Computed values

r2SCAN ΔSCF on r2SCAN+rVV10 geometries gives a surface Co atom (bonded to 9 Co, and to Ti of the adsorbate; 0.2 Å below the adsorbate-free surface's top heavy atom) beside intact adsorbed TiCl4 on pristine Co(0001) (θ = 1.19 nm⁻²) (remark: its lab check passed, but had no case like this; its calibration, in a metal, may not carry over; about the mean of a spin-split line) a BE(Co 2p3/2) relative to the Fermi edge with single-line experimental calibration of 778.59 eV.
PBEsol ΔSCF on r2SCAN+rVV10 geometries predicts that a Co atom (in C12H9Co2O6; bonded to 5 C and Co; one of 2 alike) of reacted dicobalt hexacarbonyl tert-butylacetylene (split into C12H9Co2O6 (on N and Si) and H (on N)) on β-Si3N4 (0001) surface without adsorbates (θ = 0.67 nm⁻²) (remark: its lab check passed, but had no case like this; the surface is metastable, as it has a lower form; its calibration, in a metal, may not carry over; other products may be lower; less sure for a transition metal in a compound) has a Co 2p3/2 core ionization energy (relative to the vacuum level of the surface with no adsorbate, calibrated using one experimental peak) of 785.88 eV.